PBEsol (partly with r²SCAN force constants) + T-matrix and Boltzmann transport run on 4H-carborundum, point defect Re_Si, 4H structure, defect on Si_h with net charge +1 and 2 unpaired electrons, carrier scattering not included, 1e20 defects per cm³ (remark: the same calculation in r2SCAN missed its lab check on dopants that give free carriers; the defect's scattering is probably a little low; leaves out scattering by the defect's spin or reorientation; from a small supercell, whose images affect the defect strongly) finished: 300 K lattice thermal conductivity k⊥c = 131 W/m-K, κL ∥ c at 300 K = 117 W/m-K
PBEsol (partly with r²SCAN force constants) + T-matrix and Boltzmann transport run on ZnInGaO4 in R3m, interstitial Al, ordered model, charge +3, no free-carrier scattering, 1e20 defects/cm³, averaged over directions (remark: the same calculation in r2SCAN missed its lab check on dopants that give free carriers; the defect's scattering is probably a little low; the real, disordered material conducts heat much less well) finished: phonon thermal conductivity at 300 K including only the defect's force-constant perturbation and not its mass = 14.1 W/m-K